Computed values

## Sr2Ni4ZnSb3 (space group P-4m2)
r2SCAN meta-GGA results
abs. cross section per particle volume (small sphere in water, 400–700 nm): 27 μm²/μm³
abs. cross section per particle volume (small sphere in water, 700–1350 nm): 7.3 μm²/μm³

## ErNi4Cd (space group F-43m)
r2SCAN meta-GGA results
remark: metallic, and in good metals electrons carry most of the heat
carrier thermal conductivity at 300 K according to the Wiedemann–Franz law: 61 W m⁻¹ K⁻¹
bulk/shear modulus ratio: 2.12
longitudinal wave velocity: 4.88 km/s
shear sound velocity: 2.63 km/s
Debye-averaged speed of sound: 2.93 km/s
Debye temperature: 364 K
minimum lattice thermal conductivity: 0.98 W m⁻¹ K⁻¹